Computed values

According to r2SCAN+SOC, the point defect V_W^0 in C4NbSi2W (#156) (32-atom cell) has an electronic DOS in a window of about ±0.4 eV centered on the Fermi energy of 0.261 states/eV per atom.
At the DFT-r2SCAN level, ScCrO4 (I41/amd) shows an electronic DOS in a window of about ±0.4 eV centered on the Fermi energy of 0.313 states/eV per atom, a spin polarisation near the Fermi level of 99.57 % and a largest local magnetic moment (spin contribution) of 0.867 μ_B.
At the DFT-r2SCAN level, the (11-20) surface of Ir3Pt (R-3m) (8.2 Å film) shows an average nearest-neighbor distance ⟨dNN⟩ of 2.613 Å, a distance between the top and bottom atomic planes of the slab of 6.814 Å and a minimum distance between any two atoms of 2.571 Å.
At the TM level, Li substituting for Ni in Ca2NiAgC (P4/mmm) (25% Li) shows an electronic DOS in a window of about ±0.4 eV centered on the Fermi energy of 0.416 states/eV per atom.
According to DFT-r2SCAN, the (10-10) Al2B6Mg surface (#191) (9.1 Å film) has an average nearest-neighbor distance ⟨dNN⟩ of 1.926 Å, a distance between the top and bottom atomic planes of the slab of 7.771 Å and a minimum distance between any two atoms of 1.664 Å.
According to DFT-r2SCAN, the (0001) Co9NbTa2 surface (#166) (6.2 Å film) has a net magnetic moment μ of 0.65 μB/atom.
According to SevenNet-0 (machine-learned potential), the (110) surface of Pb4SSe2Te (P4/mmm) (6.2 Å film) has a specific surface energy of 0.08 J/m2.
According to DFT-PBEsol, the point defect V_Zn^0 (next to 10 Zn) in NiYZn11 (#2) (26-atom cell, from the pure elements) has a formation enthalpy of 0.84 eV.